Simulation summary

WC predicts that ordered Ta1.5Nb1.5Zn [R32, rhombohedral] (superlattice, 1/1 stacking) has a DOS near EF (about ±0.4 eV) of 1.263 states/eV per atom.
MACE-MPA-0 (machine-learned potential) predicts that Eu2Zn4Si3Ge [Amm2, orthorhombic] has a formation energy per atom of -0.39 eV atom⁻¹.
r²SCAN predicts that ordered Sn0.5Ge0.5O2 [I-4m2, tetragonal] has an effective mass of electrons of 0.25 mₑ.
GGA-PBEsol predicts that NiPtCu6 [P4/nmm] (2 + 2 superlattice) has an optical reflectivity at a wavelength of 589 nm of 66.00 %, a RI at 589 nm of 2.194, an optical constant k at λ = 589 nm of 3.951, a RI at 193 nm of 1.213 and an optical constant k at λ = 193 nm of 1.772.